Computed values

With r²SCAN, we obtain for RbTcN₂ in Fd3̄m a bulk modulus of 119 GPa.
Calculations on La₄BiO₄I in Cmmm with r²SCAN yield a bulk modulus of 65 GPa.